Task: estimate the HSE06 result for cubic intermetallic Mg₃Ga(111) (Pm3̄m, No. 221) (10.0 Å film) (remark: doubtful: it includes the strain energy of another functional's geometry).
Answer: specific surface energy 0.57 J/m²

Q: What does MACE-MPA-0 (machine-learned potential) give for the (110) surface of Cr2Mn3Al (P4/mmm) (4.0 Å film)?
A: The specific surface energy is 2.17 J/m².

Q: What does MACE-MPA-0 (machine-learned potential) give for tetragonal intermetallic NiAu₂(110) (I4/mmm, No. 139) (10.0 Å film)?
A: The specific surface energy is 1.14 J/m².

Q: What does HSEsol give for tetragonal intermetallic NbPd₂(110) (I4/mmm, No. 139) (11.8 Å film) (remark: doubtful: it includes the strain energy of another functional's geometry)?
A: The specific surface energy is 2.09 J/m².

Q: What does PBEsol+SOC give for tetragonal intermetallic Zr₅RuCo₄(110) (P4/mmm, No. 123) (4.5 Å film) (remark: doubtful: it includes the strain energy of another functional's geometry)?
A: The specific surface energy is 1.69 J/m².

Task: estimate the PBEsol result for the (11-20) surface of Mg2NiO3 (P-3m1) (6.0 Å film).
Answer: specific surface energy 2.10 J/m²

Task: estimate the r2SCAN+rVV10 result for orthorhombic intermetallic Cr₅Fe₃(010) (Cmmm, No. 65) (7.9 Å film) (remark: doubtful: the reference from which the result counts may be unsound).
Answer: specific surface energy 2.99 J/m²

Task: estimate the r2SCAN result for the (11-20) surface of Cd2Zn3Se5 (R3m) (6.1 Å film).
Answer: specific surface energy 0.39 J/m²

Task: estimate the HSEsol result for the (110) surface of Ag4CuAl3 (P2/m) (9.8 Å film) (remark: doubtful: it includes the strain energy of another functional's geometry).
Answer: specific surface energy 0.96 J/m²

Q: What does r2SCAN give for the (11-20) surface of TiCuAl2 (R-3m) (7.1 Å film)?
A: The specific surface energy is 1.34 J/m².

Q: What does r2SCAN+rVV10 give for the (010) surface of Pd5NiGeSi2 (Amm2) (11.3 Å film)?
A: The specific surface energy is 1.83 J/m².

Task: estimate the rSCAN result for the (010) facet of monoclinic MgSn₅Te₆ (magnesium tin telluride) (C2/m, No. 12) (19.8 Å film) (remark: doubtful: it includes the strain energy of another functional's geometry).
Answer: specific surface energy 0.30 J/m²

Task: estimate the r2SCAN result for CsCl-type NpTe(110) (7.8 Å film) (remark: doubtful: it includes the strain energy of another functional's geometry).
Answer: specific surface energy 0.55 J/m²

Task: estimate the PET-MAD-S 1.6 (machine-learned potential) result for the (100) facet of orthorhombic FrCuO (francium copper oxide) (Cmcm, No. 63) (6.1 Å film).
Answer: specific surface energy 0.17 J/m²

Task: estimate the r2SCAN+SOC result for C14 Laves phase ScTc₂(101̄0) (P6₃/mmc, No. 194) (13.5 Å film) (remark: doubtful: it includes the strain energy of another functional's geometry).
Answer: specific surface energy 2.27 J/m²

Experiment gives Al2O3 (phase not stated) a mean surface energy of 0.905 J/m² (face).
Task: estimate the rigid-ion Morse (force field) result for the (001) surface of Al2O3 (P21/c) (10.1 Å film).
Answer: specific surface energy 2.10 J/m²